First-principles data

| crystal | case | method | remark | Mo 3d5/2 core-electron binding energy (CEBE) from EF on a scale anchored to one measured line [eV] | Mo 3d5/2 core-level shift with respect to the substrate line [eV] |
|---|---|---|---|---|---|
| clean Mo(110) | surface Mo atom (bonded to 10 Mo, and to W of the adsorbate; level with the adsorbate-free surface's top heavy atom; one of 2 alike) beside reacted WCl5 (split into ClW (on Mo) and 4 × Cl (on Mo)), θ = 0.89 nm⁻² | PBEsol ΔSCF on r2SCAN+rVV10 geometries | its lab check passed, but had no case like this; other products may be lower | 227.47 | -0.43 |